Computed values

Calculations on BaMg2O3 (Immm) with RPA on RPBE's orbitals, for r²SCAN's lowest face yield an E_surf (RPA) of 0.97 J/m².
With RPA on RPBE's orbitals, for r²SCAN's lowest face, we obtain for Ni2HfGa (Fm-3m) an E_surf (RPA) of 2.00 J/m².
Calculations on ZrSe (P4/nmm) with RPA on RPBE's orbitals, for r²SCAN's lowest face yield an E_surf (RPA) of 0.33 J/m².
With RPA on RPBE's orbitals, for r²SCAN+D4's lowest face, we obtain for HoB (Cmcm) an E_surf (RPA) of 0.93 J/m².